Calculated properties

- Ca2PbS3 in P-3m1, no. 164: HSE06 hybrid DFT theoretical band gap 2.81 eV
- LiPt2Al in Fm-3m, no. 225: DFT (PBE) net moment 0.00 μB per atom
- Mn3F8 in P-1, no. 2: DFT (PBE) largest atomic moment 3.89 μB, magnetisation 0.38 T, lead of parallel spins over the best other order -6 meV per magnetic atom
- EuPb3 in Pm-3m, no. 221: r2SCAN meta-GGA bulk modulus 43 GPa
- Lu2MgB4O10 in P21/c, no. 14: r2SCAN meta-GGA net moment 0.00 μB per atom
- Fe3Co5Si6 in P-1: r2SCAN meta-GGA largest atomic moment 2.98 μB, magnetisation 0.71 T, size of the spin polarisation at Fermi level 97 %, lead of parallel spins over the best other order 48.1 meV per magnetic atom
- Ac2NiH6 in P21/m: HSE06 hybrid DFT theoretical band gap 1.40 eV
- Co3Pd in Pm-3m: r2SCAN meta-GGA largest atomic moment 2.08 μB, magnetisation 1.48 T, size of the spin polarisation at Fermi level 62 %, lead of parallel spins over the best other order 175 meV per magnetic atom
- CoMnF4 in Pm: r²SCAN+U volume 11.6 Å³ per atom
- La2Re7 in R-3m, no. 166: r2SCAN meta-GGA density 15.51 g/cm³, energy above competing phases 220 meV/atom, cohesive energy 6.52 eV/atom, states at Fermi level 1.02 per eV per atom
- MnFeO3 in I4/m, no. 87: r2SCAN meta-GGA largest atomic moment 3.40 μB, magnetisation 0.19 T, size of the spin polarisation at Fermi level 100 %, lead of parallel spins over the best other order -113.8 meV per magnetic atom
- Ta2WRh in Fm-3m, no. 225: r2SCAN meta-GGA volume 16.3 Å³ per atom